optB86b-vdW on r2SCAN geometries predicts that aluminum interstitial migration in Nb4N3 (I4/mmm, No. 139) (remark: not checked against measurements) has an activation energy for migration within the (001) plane of 3.12 eV, an upper bound on the migration barrier for three-dimensional diffusion of 4.36 eV and a formation energy of the highest transition state for Al migration, referenced to bulk Al of 7.78 eV.